Simulation summary

HSE12 run on tetragonal TiNi4Al5 (space group P4/mmm, no. 123), biaxially strained by +2% in the (001) plane, cell otherwise fixed finished: calculated E_g = 0.00 eV
N12 run on trigonal LaLiCu2Ni2 (space group P-3m1, no. 164) finished: calculated E_g = 0.00 eV
r2SCAN+rVV10 run on PbSnSe2 (space group P21/m) finished: calculated E_g = 0.78 eV
HSE06 hybrid DFT run on rhombohedral BaSnO3 (space group R-3, no. 148), pressure: 20 GPa finished: calculated E_g = 4.92 eV [experimental value: BaSnO3 (Pm-3m) at ambient pressure: band gap 3.0 eV]
HSE06 hybrid DFT run on rhombohedral Ta6Pd7 (space group R-3m, no. 166) finished: calculated E_g = 0.00 eV
B1WC run on orthorhombic ordered Ge0.5Si0.5O2 (space group Cmmm, no. 65) finished: calculated E_g = 5.06 eV
HSEsol run on hexagonal Sn6PdSe2 (space group P-62m, no. 189) finished: calculated E_g = 0.00 eV
rev-vdW-DF2 run on CsCl-type PdAl, uniaxially strained by -0.5% along [111] finished: calculated E_g = 0.00 eV
GW (G₀W₀@PBE) run on tetragonal MgF2 finished: calculated E_g = 11.50 eV [experimental value: band gap 12.2 eV]
MVS run on tetragonal Ta2MoPd9 (space group P4/mmm, no. 123), +3.6% biaxial strain parallel to (001) finished: calculated E_g = 0.00 eV
r2SCAN meta-GGA run on monoclinic Ca2ZrSnO6 (space group Pm, no. 6) finished: calculated E_g = 3.36 eV
HISS run on orthorhombic LaCoIrAsP (space group C222, no. 21) finished: calculated E_g = 0.00 eV